DFT results

r²SCAN run on Sc2RhZn16 (R3m, No. 160) finished: reflectance dip wavelength = 500 nm, dip reflectivity R_dip = 53 %
r²SCAN run on La3NiIr2Sn3 (P-62m, No. 189) finished: reflectance dip wavelength = 520 nm, dip reflectivity R_dip = 47 %
r²SCAN run on Ag4Te2Se (C2/m, No. 12) finished: reflectance dip wavelength = 420 nm, dip reflectivity R_dip = 34 %
r2SCAN+rVV10 run on La6AuS5 (C2/m, No. 12) finished: reflectance dip wavelength = 480 nm, dip reflectivity R_dip = 14 %
r2SCAN+rVV10 run on Ta2PtTe6 (C2/m, No. 12) finished: reflectance dip wavelength = 400 nm, dip reflectivity R_dip = 38 %
r2SCAN+rVV10 run on AgTe2 (P63/mmc, No. 194) finished: reflectance dip wavelength = 480 nm, dip reflectivity R_dip = 21 %
r2SCAN+U run on rocksalt CeO finished: reflectance dip wavelength = 560 nm, dip reflectivity R_dip = 45 %
r²SCAN run on Ti4C2AsSe (P-6m2, No. 187) finished: reflectance dip wavelength = 440 nm, dip reflectivity R_dip = 38 %
r2SCAN+U run on Ba3Fe2O7 (I4/mmm, No. 139) finished: reflectance dip wavelength = 630 nm, dip reflectivity R_dip = 16 %
r2SCAN+rVV10 run on Cu2GeTe4 (I-42m, No. 121) finished: reflectance dip wavelength = 560 nm, dip reflectivity R_dip = 19 %
r²SCAN run on PdCu2Au3In3 (P-62m, No. 189) finished: reflectance dip wavelength = 520 nm, dip reflectivity R_dip = 58 %
r²SCAN run on TiRhIrGa (F-43m, No. 216) finished: reflectance dip wavelength = 460 nm, dip reflectivity R_dip = 42 %